Computed values

Rh2Si (#62), Co2Si-type structure, axes b < a < c, in shear on (101) along [010], other stresses relaxed by r2SCAN => Rh-Si bond length (most elongated bond of this type) under a shear strain of 14% 2.912 Å